- RbLiZnO2 [C2/m], (100) surface, 14.3 Å film: HSE03 theoretical band gap 2.59 eV